Simulation summary

Sn2Se3 (No. 164) was studied in r2SCAN+D3(BJ), where its density of states within about 0.2 eV of the Fermi level equals 0.346 states/eV per atom. Within PBEsol, the (11-20) surface of α-Fe2O3 (R-3c) (9.4 Å film) is found to have a density of states within about 0.2 eV of the Fermi level of 0.696 states/eV per atom, a spin polarisation near the Fermi level of -72.64 % and a largest spin moment on one atom of 2.343 μB. SmB2C2 (No. 127) was studied in HSE06, where its density of states within about 0.2 eV of the Fermi level equals 0.343 states/eV per atom, its spin polarisation near the Fermi level equals 80.10 % and its largest spin moment on one atom equals 5.417 μB. Within PBEsol, the (100) surface of Ir3RhAl4 (No. 139) (8.4 Å film) is found to have a density of states within about 0.2 eV of the Fermi level of 0.416 states/eV per atom.